r²SCAN+rVV10 run on α-In2Se3-like monolayer Ga2O3, polar start, lower cation fourfold and upper cation sixfold coordinated, relaxed (remark: not checked against measurements) finished: shortest Ga-O bond distance (Ga coordination number 4) = 1.78 Å, d_max(Ga–O) for 4-coordinated Ga = 1.88 Å, shortest Ga-O bond distance (Ga coordination number 6) = 1.89 Å, d_max(Ga–O) for 6-coordinated Ga = 2.18 Å